Sc diffusion along the Rh(111)/Ti-terminated TiN(111) coincidence interface, domain-matched at 16:13 surface unit cells, 13.9° twist, TiN carrying strains of -0.4% and -0.4% | PBEsol (remark: the same calculation in r2SCAN missed its lab check; an idealized interface; metastable, as the host can rebuild around the defect) | migration energy of the Sc–vacancy pair on Rh sites along [-101] 2.08 eV | migration energy of the Sc–vacancy pair on Rh sites along [1-21] 2.08 eV